Calculated properties

With mBEEF, we obtain for MoWAu4 (Amm2) (remark: doubtful: it includes the strain energy of another functional's geometry) an alloy formation enthalpy from the Cmcm parent compounds MoAu2 and WAu2 of -3.250 meV atom⁻¹.